DFT results

Crystal; Symmetry; Method; Result
Mo9PtCoCu; P4mm; DFT (LDA); "DOS within ~0.4 eV of EF 0.857 states/eV per atom; degree of spin polarisation around EF -1.16 %; max. atomic spin moment ms 0.159 μ_B"
Ru2CoNiSi8; Cm; DFT-PBEsol; DOS within ~0.4 eV of EF 0.295 states/eV per atom